DFT results

cubic BaTiO3 (space group Pm-3m), +0.5% uniaxial strain along [110] by vdW-DF-cx -> elastic strain energy 0.288 meV/atom, σ_uniaxial (tensile > 0) 1.450 GPa
ScP2S4Cl (space group #123) by r²SCAN -> V/N 22.4 Å³ per atom
LiGaO2 (lithium metagallate) (space group #166), lattice parameters set to LiInO2 values by MACE-MPA-0 (machine-learned potential) (remark: without LO-TO splitting) -> highest phonon wavenumber at q = 0 (without LO–TO splitting) 455 cm⁻¹
fluorite-type strontium difluoride by DFT-LDA (remark: without LO-TO splitting) -> highest phonon wavenumber at q = 0 (without LO–TO splitting) 303 cm⁻¹; vs experimental value: highest zone-centre phonon = 383 cm⁻¹ (fluorite, 300 K)
ordered Mg0.25Cd0.25Zn0.5O (space group #156), +2.25% isotropic strain within the (11-20) plane by PBE0@PBE -> computed bandgap 2.65 eV
intermetallic Ag3Zn3Sn2 (space group #6), +1% isotropic strain within the (010) plane by r2SCAN+rVV10 -> N(E) within ~0.2 eV of EF 0.280 states/eV per atom
anti-PbCl2-type dicesium sulfide by mBJ (remark: doubtful) -> directional harmonic mean hole mass ⟨1/mh*⟩⁻¹ 2.190 m_e
TiTe2 (titanium(IV) telluride), 2D form, biaxial strain ε∥ = +3.6% by GGA-PBE -> mean distance to the closest neighbouring atom 2.806 angstrom, out-of-plane distance between the outermost atoms 3.371 angstrom, shortest Te–neighbor distance in the first coordination shell 2.806 angstrom, longest Te–X distance (X = first-shell neighbor) 2.806 angstrom
delta-AuSn (space group P63/mmc), -1% uniaxial strain along [1-100] by MS2 -> N(E) within ~0.2 eV of EF 0.333 states/eV per atom, mean Fermi velocity ⟨vF⟩ 11.28 10⁵ m/s
nickel vanadium bismuth oxide (NiVBiO6) (space group #9) by GGA-PBEsol -> heat of formation -1.31 eV/atom
cristobalite-type boron orthophosphate, -3% biaxial strain in (001), no Poisson relaxation by GGA-PBE -> mean distance to the closest neighbouring atom 1.480 angstrom, shortest O–neighbor distance in the first coordination shell 1.468 angstrom, longest O–X distance (X = first-shell neighbor) 1.540 angstrom
aluminum vanadium phosphide (Al3V3P8) (space group #146) by PET-OMat-S (machine-learned potential) (remark: without LO-TO splitting) -> highest phonon wavenumber at q = 0 (without LO–TO splitting) 447 cm⁻¹
ordered Cd0.5Zn0.5Te (space group #160), external pressure of 1 GPa by bond-order (force field) -> lowest zone-centre optic mode frequency (negative when imaginary) 62.21 cm⁻¹
dysprosium scandium telluride (DyScTe2) (space group #166) by SevenNet-0 (machine-learned potential) -> lowest zone-centre optic mode frequency (negative when imaginary) 76.60 cm⁻¹
HfGe2SiO8 (space group #65), under uniaxial strain of +2.4% in the [010] direction by GGA-PBEsol -> unit cell dimension a 6.239 angstrom, cell length b 6.547 angstrom, unit-cell edge length c 5.845 angstrom, ρ 6.674 g/cm3, mean distance to the closest neighbouring atom 1.867 angstrom, shortest Hf–neighbor distance in the first coordination shell 2.030 angstrom
ruthenium nickel tin silicide (RuNiSnSi) (space group #31), +2.4% biaxial strain in (100), no Poisson relaxation by DFT-LDA -> computed bandgap 0.00 eV
ordered Sn0.25Si0.25Ge0.5 (space group #42), +3% biaxial strain in (001), no Poisson relaxation by GFN1-xTB (tight binding) -> elastic strain energy 21.39 meV/atom, average in-plane stress (tensile positive) 3.930 GPa
4H-carborundum, under uniaxial strain of -2% in the [0001] direction by GGA-PBE -> computed smallest valence-to-conduction band gap at the same k-point 3.385 eV; vs experimental value: unstrained SiC (cubic, F-43m): smallest direct gap = 6.0 eV (300 K)
titanium niobium nitride (TiNbN2) (space group #187) by GGA-PBEsol -> N(E) within ~0.2 eV of EF 0.455 states/eV per atom, mean Fermi velocity ⟨vF⟩ 3.750 10⁵ m/s
intermetallic RuCo (space group #156) by GGA-PBE -> direction-averaged resistivity scaling figure of merit (ρ0λ) 6.269 10⁻¹⁶ Ω m², in-plane ρλ product 5.597 10⁻¹⁶ Ω m², ρλ figure of merit for c-axis transport 8.252 10⁻¹⁶ Ω m²
CdI2 (cadmium diiodide), 2D form, biaxial strain ε∥ = +2% by MACE-MPA-0 (machine-learned potential) (remark: without LO-TO splitting) -> highest phonon wavenumber at q = 0 (without LO–TO splitting) 127 cm⁻¹
BaZnAsF (space group #129) by GGA-PBE -> heat of formation -1.91 eV/atom
Hf2Si2Ge3C (space group Fmm2) by PET-OMat-S (machine-learned potential) -> heat of formation 0.18 eV/atom
intermetallic NbCo3 (space group #221), lattice parameters set to NbRu3 values by LDA (VWN) -> N(E) within ~0.2 eV of EF 1.081 states/eV per atom, mean Fermi velocity ⟨vF⟩ 2.074 10⁵ m/s, spin polarization ratio near the Fermi energy -77.26 %, maximum site-projected spin moment 0.769 Bohr magnetons
cadmium mercury selenide (Cd2HgSe3) (space group #44) by mBJ -> computed bandgap 1.15 eV
intermetallic La2Rh2Li (space group #127) by GGA-PBEsol -> c33 112.0 GPa, c44 15.18 GPa, Poisson's ratio (Hill) 0.395, polycrystalline P-wave velocity 3.468 km s⁻¹, shear sound speed (polycrystalline) 1.445 km s⁻¹, θD^el 173.4 K
ordered Ba0.5Sr0.5TiO3 (space group #225) by PBE0 -> computed bandgap 3.91 eV; vs experimental value: Ba0.5Sr0.5TiO3 (alloy, Pm-3m): optical gap = 3.05 eV (film, spin-coated at 5500 rpm on Si(100), annealed 850 C, reflectance Tauc plot)
GeSc2Te4 (space group R-3m) by DFT-LDA -> heat of formation -0.90 eV/atom
ordered Mg0.5Zn0.5Se0.5Te0.5 (space group #25), +1.5% isotropic strain within the (001) plane by WC -> V/N 28.4 Å³ per atom
iridium palladium silicide (IrPd3Si4) (space group #6) by optB86b-vdW -> N(E) within ~0.2 eV of EF 0.236 states/eV per atom
PtNiGeSi (space group #6) by PET-OMat-S (machine-learned potential) -> GH 58.53 GPa, VRH Young's modulus 155.6 GPa
VS2 (vanadium(IV) sulfide), 2D form, lattice parameters set to NbS2 values by r²SCAN -> maximum site-projected spin moment 1.026 Bohr magnetons